Computed values

Li3Al3SiCl16 [P-43n, cubic] was studied in DFT (r2SCAN), where its high-frequency relative permittivity equals 2.36, its frequency of the softest optical mode at the Brillouin-zone center equals 33 1/cm, its highest phonon frequency at Γ with the non-analytical term correction equals 610 1/cm and its average frequency of the IR-active modes equals 153 1/cm. LiBH4 [Cc, monoclinic] (no spin) was studied in DFT (r2SCAN), where its volumetric mass density equals 0.73 g/cc and its energy of cohesion equals 3.21 eV per atom. When LiBH4 (phase not stated) is measured, the density is 0.66 g/cm³ (298 K, orthorhombic).